Calculated properties

Task: estimate the r2SCAN result for titanium indium nitride (Ti<sub>2</sub>In<sub>2</sub>N) (R-3m).
Answer: ρ(300 K) 35.0 μΩ-cm